r2SCAN meta-GGA gives Au2Be intermetallic in Pnnm, No. 58 an incompressibility of 130 GPa.

r2SCAN+rVV10 gives the rhenium silver boride Re2AgB3 in P-3m1, No. 164 a rigidity modulus of 108 GPa and an E-modulus of 283 GPa.

r2SCAN+rVV10 gives AgCd2GaTe4 in I-42m a calculated bandgap energy of 1.0 eV.

Boltzmann equation in PET-MAD, on a structure that the potential relaxed and DFT didn't predicts that GaInO6Te in P42nm, No. 102 (temperature: 300) has a fractional contribution of the wave-like channel to κph at room temperature from the BTE using a machine-learning potential (MLP) of 2.95 %, a proportion of heat-carrying phonon scattering due to 4-phonon interactions at room temperature (Peierls-Boltzmann equation, machine-learning force field) of 5.4 %, a phonon mean free path at which the normalized cumulative κL reaches 0.5 (BTE with an MLFF, T = 300 K) of 41.2 nm, a lattice thermal conductivity along the a axis at room temperature from the Boltzmann transport equation with a machine learning interatomic potential of 13.01 W/m·K, a bb component of the lattice thermal conductivity tensor at room temperature (BTE with MLIP force constants) of 13.01 W/m·K and a c-axis lattice thermal conductivity at room temperature from the Boltzmann transport equation with a machine-learned potential of 12.94 W/m·K.

r2SCAN meta-GGA gives NiCuAl4 intermetallic in P4/mmm, No. 123 (spin-orbit: if heavy) a minimum over directions of the phonon-limited resistivity ρ at room temperature (r2SCAN, with SOC correction if any) of 4.85 uOhm cm, a resistivity anisotropy ρ_max/ρ_min (r2SCAN, with any spin-orbit correction) of 1.13, a phonon-limited resistivity at 77 K from the Ziman formula (r2SCAN, including any spin-orbit correction) of 0.49 uOhm cm, a relative increase in electron-phonon resistivity with temperature at room temperature in r²SCAN (spin-orbit correction included, if any) of 0.399 % per K, a Drude momentum relaxation time of electrons at room temperature in r2SCAN, with any spin-orbit coupling correction included of 15.5 fs and a Drude plasma frequency from r2SCAN, SOC-corrected where applicable of 7.92 eV.

r2SCAN+U gives Tl2VO4 in P21/m a formation enthalpy of -1.7 eV per atom.

r2SCAN+U with independent particles and r2SCAN+U's gap gives the yttrium copper oxide YCuO3 in Pnma, No. 62 a spread in the absorption edge across light polarizations of 0.07 eV, a high-frequency dielectric constant ε∞ in the independent-particle approximation of 11.13, an α(589 nm) of 48.96 per μm and a photovoltaic efficiency limit for an absorber thickness of 50 nm of 25.3 %.

HSE06 hybrid DFT predicts that AgAsInP3Si2 in P1, No. 1 (temperature: 300, grain: 50) has a lattice thermal cond. κ_latt ∥ c (T = 300 K, HSE06, Boltzmann eq.) of 9.65 W/m·K and a fraction of bulk lattice thermal conductivity retained at a grain size of 50 nm at room temperature (HSE06) of 25 %.

HSE06+D3 predicts that rhombohedral As2Te3 has a formation enthalpy of 0.0 eV per atom. In the lab, As2Te3 (C2/m) shows a formation enthalpy of -9 kcal/mol (298 K).

GGA-PBEsol gives half-Heusler MgPtSn (wavelength: 633, thickness: 10) an a* (redness/greenness) of -2, a b* of 52, a CIELAB chroma C*ab of 52, a flat-surface solar absorptance of 26 %, a light transmittance τv of a layer of thickness 10 nm under daylight illumination of 64 % and a spectral width of the hyperbolic region of 0.00 eV.

r2SCAN, quasi-harmonic to first order gives the terbium niobium oxide TbNbO4 in P2/c, No. 13 a c-axis CTE at room temperature (r2SCAN) of 4.1 ppm/K.

DD-RSH-CAM predicts that the scandium aluminum oxide ScAlO3 in P63/mmc, No. 194 has a calculated bandgap energy of 7.6 eV.

r2SCAN+rVV10 predicts that ISbTe in C2/m, No. 12 has a calculated direct gap Eg^dir of 1.31 eV.

r2SCAN+rVV10 predicts that BaBi4Cu3LaTh in Cc, No. 9 has a D_calc of 9.86 g/cc, an E_hull (compound itself excluded from the hull) of 46 meV/atom and an E_coh per atom of 4.19 eV per atom.

r2SCAN+rVV10 gives the (11-20) surface of Tl2SiF6 in P63mc a surface energy γ of 0.3 J m-2.

r2SCAN+U gives CdCu3O12Si4 in Im-3, No. 204 an incompressibility of 282 GPa.